DFT results

a-InGaO (In:Ga = 3:1), In atom (bonded to 6 O; 2.65 Å from the defect) at interstitial H (charge +1; as a hydroxyl; nearest metals In at 2.5 Å, In at 2.7 Å, In at 2.9 Å, In at 3.2 Å and In at 3.3 Å) by HSE06 on r2SCAN geometries (remark: such values missed their lab check, which had only other elements; a learned potential made the glass) -> quadrupole coupling constant C_Q of ¹¹⁵In -179 MHz
In$_{2}$O$_{3}$ in the amorphous phase, In atom (bonded to 5 O and 1 H; to 5 O without the defect; 2.02 Å from the defect) at an O vacancy holding one H (charge +1; as H on metal; the missing O was bonded to 4 In; nearest metals In at 2.3 Å, In at 2.4 Å, In at 2.5 Å, In at 2.5 Å and In at 3.0 Å) by HSE06 on r2SCAN geometries (remark: such values missed their lab check, which had only other elements; a learned potential made the glass; the sign means little, as η is near 1) -> quadrupole coupling constant C_Q of ¹¹⁵In -101 MHz
a-InGaO (In:Ga = 2:1), In atom (bonded to 6 O at 2.12 to 2.29 Å), defect-free, melt-quenched sample 7 by r²SCAN (remark: such values missed their lab check, which had only other elements; a learned potential made the glass) -> quadrupole coupling constant C_Q of ¹¹⁵In 138 MHz, η (EFG) 0.46